Calculated properties

Sr4Mg5La (space group P4/mmm); GGA-PBEsol; density of electronic states g(E) within roughly 0.2 eV on either side of the Fermi level: 0.886 states/eV per atom; Voigt–Reuss–Hill shear modulus: 14.90 GPa; VRH Young's modulus: 36.92 GPa; elastic stiffness c11: 33.65 GPa; elastic stiffness c12: 19.96 GPa; elastic stiffness c13: 18.04 GPa
CaCoNiGe2 (space group I-4m2); GGA-PBEsol; density of electronic states g(E) within roughly 0.2 eV on either side of the Fermi level: 0.642 states/eV per atom; electron spin polarization in an energy window around EF: 4.55 %; Voigt–Reuss–Hill shear modulus: 52.79 GPa; VRH Young's modulus: 134.8 GPa; elastic stiffness c11: 169.3 GPa; elastic stiffness c12: 46.85 GPa
Hf2TaS4Se2 (space group C2/m), free-standing 2D crystal, number of layers: 1; rVV10; density of electronic states g(E) within roughly 0.2 eV on either side of the Fermi level: 0.364 states/eV per atom
Au3Ag2In4 (space group P3m1); r2SCAN+D3(BJ) (remark: doubtful); density of electronic states g(E) within roughly 0.2 eV on either side of the Fermi level: 0.333 states/eV per atom